Computed values

Formula & Symmetry & System & Theory & Result \\
\hline
ordered Ba$_2$As$_{0.5}$P$_{0.5}$ & P4/mmm, no. 123 & - & DFT-r2SCAN & unit cell dimension a 5.496 Å; c-axis lattice parameter 7.750 Å; density 4.649 g cm⁻³; average distance from each atom to its closest neighbor 3.344 Å; min. internuclear distance 3.335 Å \\
Fe3Ge & Fm-3m & Si substituting for Ge, 1 in 8 & DFT-r2SCAN & unit cell dimension a 5.732 Å; ⟨d⟩ from the doped site to its 8 NNs 2.447 Å; volume change per atom -1.043 % \\
CN$_3$NbW$_3$ & P$\bar{6}$m2, no. 187 & Mo substitutional on W, sublattice concentration 1/9 & DFT-r2SCAN & unit cell dimension a 5.801 Å; c-axis lattice parameter 2.846 Å; ⟨d⟩ from the doped site to its 6 NNs 2.211 Å; volume change per atom -0.058 % \\
Ca$_3$OSi & Imma, no. 74 & K substitutional on Ca (11-fold site), sublattice concentration 1/18 & DFT-r2SCAN & unit cell dimension a 6.653 Å; unit-cell parameter b 9.469 Å; c-axis lattice parameter 6.664 Å; ⟨d⟩ from the doped site to its 2 NNs 2.514 Å; volume change per atom 1.216 % \\
cubic antiperovskite Ca$_3$GeO & Pm$\bar{3}$m, no. 221 & Sb substitutional on Ge, sublattice concentration 1/8 & DFT-r2SCAN & unit cell dimension a 4.713 Å; ⟨d⟩ from the doped site to its 12 NNs 3.393 Å; volume change per atom 0.533 % \\
AlGa$_2$Ru$_3$ & Cmmm, no. 65 & - & DFT-r2SCAN & unit cell dimension a 4.226 Å; unit-cell parameter b 12.69 Å; c-axis lattice parameter 2.998 Å; density 9.701 g cm⁻³; average distance from each atom to its closest neighbor 2.581 Å; min. internuclear distance 2.572 Å \\
InPt$_2$Y & - & slab cut parallel to the (010) plane, roughly 9 angstroms thick, using the ordered phase's crystallographic axes & DFT-PBEsol & unit cell dimension a 5.615 Å; unit-cell parameter b 6.838 Å; average distance from each atom to its closest neighbor 2.768 Å; vertical height h between the lowest and highest atoms 6.824 Å \\
tungsten diboride (WB$_2$) & R$\bar{3}$m, no. 166 & - & DFT-r2SCAN & unit cell dimension a 2.928 Å; c-axis lattice parameter 11.56 Å \\
BaCaAg2As2 & P-3m1 & Au substituting for Ag, 1 in 8 & DFT-r2SCAN & unit cell dimension a 4.541 Å; c-axis lattice parameter 8.340 Å; ⟨d⟩ from the doped site to its 3 NNs 2.627 Å; volume change per atom -0.086 % \\
Mo$_2$Te$_6$W & P$\bar{6}$m2, no. 187 & - & r2SCAN+rVV10 & unit cell dimension a 3.545 Å; c-axis lattice parameter 22.07 Å \\
Al$_3$PSb$_2$ & Pm, no. 6 & As substitutional on Sb (site 4 of 4), sublattice concentration 1/16 & DFT-r2SCAN & unit cell dimension a 7.249 Å; unit-cell parameter b 4.183 Å; c-axis lattice parameter 10.24 Å; ⟨d⟩ from the doped site to its 4 NNs 2.507 Å; volume change per atom -1.010 % \\
B2 PdCu & Pm-3m & Ta substituting for Pd, 1 in 16 & DFT-r2SCAN & unit cell dimension a 2.984 Å; ⟨d⟩ from the doped site to its 8 NNs 2.620 Å; volume change per atom 0.396 % \\
Nb$_2$W & - & slab cut parallel to the (001) plane, thickness ≈ 10 Å & DFT-PBEsol & unit cell dimension a 3.215 Å; average distance from each atom to its closest neighbor 2.731 Å; vertical height h between the lowest and highest atoms 7.920 Å \\
CoAuSn6 & R-3 & - & DFT-r2SCAN & unit cell dimension a 6.404 Å; c-axis lattice parameter 16.18 Å \\
CInZr$_3$ & Pm$\bar{3}$m, no. 221 & Nb substitutional on Zr, x_Nb = 4.17% & DFT-r2SCAN & unit cell dimension a 4.558 Å; ⟨d⟩ from the doped site to its 2 NNs 2.244 Å; volume change per atom -0.629 % \\
kotulskite (PdTe) & P63/mmc & Ge substituting for Pd, 1 in 16 & DFT-r2SCAN & unit cell dimension a 4.198 Å; c-axis lattice parameter 5.766 Å; ⟨d⟩ from the doped site to its 8 NNs 2.908 Å; volume change per atom 1.287 % \\